Computed values

r2SCAN meta-GGA gives Ni8Cu3Ga4Sn2Ge2 [Pm, No. 6] (remark: +0.18 eV and +0.27 eV on other faces) a r2SCAN-calculated adsorption energy E_ads for CH3 of 0.40 eV.
r2SCAN meta-GGA gives the (100) surface of CoCu2Ga7 [P4/mnc, No. 128] (slab: large) a r2SCAN-calculated adsorption energy E_ads for CH3 of 0.52 eV.